Computed values

With GGA-PBEsol, we obtain for Sr₆Pt₂Au [No. 162] (remark: doubtful: the k-mesh, or the interpolation on it, may be too coarse) an electronic density of states near the Fermi level (within about 0.2 eV) of 0.508 states/eV per atom.

With B3PW91, we obtain for CHI₃ [No. 173] (P = 8 GPa) a theoretical minimum vertical band gap of 2.892 eV.

Calculations on TlAuSe [No. 129] with BEEF-vdW (remark: doubtful: it relaxed to a cell whose proportions differ from the given one's by over 8%) yield a V/N of 27.4 Å3/atom.

With GGA-PBEsol, we obtain for TiV₂MoO₆ [No. 146] a net magnetization of 0.20 μB/atom.